r²SCAN on HSE06 geometries gives Cᵢ-Mg_Si in 4H-silicon carbide (4H polytype, charge -1, spin 1/2, on the quasi-cubic site of Si, about Cs symmetry, nucleus: C with 1 C at 1.27 Å, 2 Si at 1.79 to 1.95 Å and 1 Mg at 2.22 Å, part of the defect and with the most spin, mean of 2 alike) (remark: in a test radical the isotropic part was over 25% off the all-electron value) an isotropic ¹³C hyperfine coupling a of 96.0 MHz and an axial ¹³C hyperfine coupling b (A∥ = a + 2b) of 27.8 MHz.